Computed values

Within r2SCAN meta-GGA, S segregated at the Σ9 (114)[1-10] symmetric tilt grain boundary in fcc Cu (solute replacing Cu at 1.0 Å from the GB plane, coverage of 1 atom per 1.08 nm²) (remark: this method missed its lab check) is found to have a segregation energy from a substitutional site in bulk Cu (negative if bound) of -0.36 eV.

Within HSE06 on r2SCAN geometries, a Ga atom (bonded to 5 O; to 4 O without the defect; 3.93 Å from the defect) at an O vacancy holding one H (charge -1; as H on metal; the missing O was bonded to 3 Ga; nearest metals Ga at 1.6 Å, Ga at 1.6 Å, Ga at 2.1 Å, Ga at 3.3 Å and Ga at 3.4 Å) in am-Ga2O3 (remark: such values missed their lab check; a learned potential made the glass; metals trap two of the electrons, and in HSE06 such forms are almost never as stable as charge +1) is found to have a quadrupole coupling C_Q of ⁷¹Ga of -14.1 MHz.

ZrCuGa [P63/mmc] was studied in r2SCAN meta-GGA (remark: not checked against measurements; the lattice has imaginary phonons at 295 K in one or more functionals), where its share of the projected density of states at the Fermi level (Zr s orbitals) equals 1 %, its share of the projected density of states at the Fermi level (Zr p orbitals) equals 1 %, its share of the projected density of states at the Fermi level (Zr d orbitals) equals 63 %, its share of the projected density of states at the Fermi level (Cu p orbitals) equals 2 %, its share of the projected density of states at the Fermi level (Cu d orbitals) equals 14 % and its share of the projected density of states at the Fermi level (Ga p orbitals) equals 19 %.

Within r2SCAN-D4//ωB97X-D3(BJ), gaseous Fe(CO)2 (name: dicarbonyliron) (remark: not checked against measurements; the double hybrid and the other functionals disagree; a ground state's spin is unsure; an electronic state is unsure) is found to have an anion vertical detachment energy of 0.99 eV.

Within r2SCAN+rVV10, Si in place of Hf at the head-to-tail 90° domain wall on (011) in polar orthorhombic (Pca21) HfO2 (a twin that exchanges b and c, by the operation (a,c,b), charge 0, defect at (0.5, 0.5, 0) of the non-polar parent's cell, one defect per 74 Å² of wall) (remark: not checked against measurements; the wall slides freely from some places) is found to have a binding energy to the wall (positive if they attract) of 0.991 eV.

interstitial H in amorphous In-Ga-O with an In/Ga atomic ratio of 3/1 (EF at the CBM, referenced to ½H2) was studied in r2SCAN meta-GGA (remark: a learned potential made the glass; the activation energy is too high, to judge by measurements), where its standard deviation over samples of the lowest formation energy plus long-range migration barrier (charge +1) equals 0.10 eV.

Within r2SCAN+rVV10, the reaction Zn* + 2 F* + C2H6(g) → Zn vacancy + ZnF(C2H5)(g) + HF(g) at a top Zn atom (originally bonded to 4 F and 1 O) on (10-10) surface of fluorinated wurtzite-type ZnO, 11.9 F atoms/nm² (1.34 nm^2 surface supercell) (remark: this method missed its lab check on which materials etch; the surface is metastable, as it has a lower form) is found to have an overall reaction energy per atom removed of 3.48 eV.

An In atom (bonded to 5 O; 3.41 Å from the defect) at interstitial H (charge -1; as a hydroxyl; nearest metals Ga at 2.4 Å, Zn at 2.5 Å, In at 2.6 Å, Zn at 2.7 Å and Ga at 3.1 Å) in non-crystalline In–Ga–Zn oxide with [In]:[Ga]:[Zn] = 2:1:1 was studied in HSE06 on r2SCAN geometries (remark: such values missed their lab check, which had only other elements; a learned potential made the glass; metals trap two of the electrons, and in HSE06 such forms are almost never as stable as charge +1; includes a lasting rearrangement of the glass), where its quadrupole coupling C_Q of ¹¹⁵In equals -183 MHz.